Crystal; Space group; Functional; Result
La3DyO6; R-3; r2SCAN shifted to the HSE06 gap; "refractive index at 589 nm (across c) 1.97; refractive index at 589 nm (along c) 1.96"
C22H24Cl2N2O4; P-1; r2SCAN+rVV10 shifted to the HSE06 gap; "refractive index at 589 nm (at 39° from c) 1.66; refractive index at 589 nm (at 45° from a) 1.76; refractive index at 589 nm (at 43° from b) 2.09"
La3 Li1 S7 Si1; P63; r2SCAN shifted to the HSE06 gap; "refractive index at 589 nm (across c) 2.60; refractive index at 589 nm (along c) 2.59"
C10H26O6P2Sn; P-1; r2SCAN+rVV10 shifted to the HSE06 gap; "refractive index at 589 nm (at 51° from a) 1.58; refractive index at 589 nm (at 40° from c) 1.60; refractive index at 589 nm (at 50° from c) 1.63"
UTiO5; C2/c; r2SCAN shifted to the HSE06 gap; "refractive index at 589 nm (perpendicular to the bc plane) 2.36; refractive index at 589 nm (along b) 2.44; refractive index at 589 nm (along c) 2.49"
CaHf7O15; P1; r2SCAN shifted to the HSE06 gap; "refractive index at 589 nm (at 34° from b) 2.08; refractive index at 589 nm (at 39° from a) 2.08; refractive index at 589 nm (at 19° from c) 2.10"
K3Hg(NO2)4(NO3); Pnma; r2SCAN shifted to the HSE06 gap; "refractive index at 589 nm (along a) 1.67; refractive index at 589 nm (along b) 1.75; refractive index at 589 nm (along c) 1.74"
CaCoP2O7; P-1; r2SCAN+U shifted to the HSE06 gap; "refractive index at 589 nm (at 35° from a) 1.69; refractive index at 589 nm (at 29° from c) 1.70; refractive index at 589 nm (at 9° from b) 1.72"
As2 Pb3 Te6; R-3m; r2SCAN+rVV10 shifted to the HSE06 gap; "refractive index at 589 nm (across c) 4.51; refractive index at 589 nm (along c) 5.05"
C12H8CuI2N2O4; P21/c; r2SCAN+rVV10 shifted to the HSE06 gap; "refractive index at 589 nm (at 27° from c) 1.71; refractive index at 589 nm (along b) 1.78; refractive index at 589 nm (at 52° from a) 2.05"
CaYCuSe3; P21/m; r2SCAN shifted to the HSE06 gap; "refractive index at 589 nm (at 29° from a) 2.72; refractive index at 589 nm (along b) 2.82; refractive index at 589 nm (at 41° from c) 2.83"
Hf2ON2; P1; r2SCAN shifted to the HSE06 gap; "refractive index at 589 nm (at 50° from c) 2.55; refractive index at 589 nm (at 42° from a) 2.57; refractive index at 589 nm (at 36° from b) 2.59"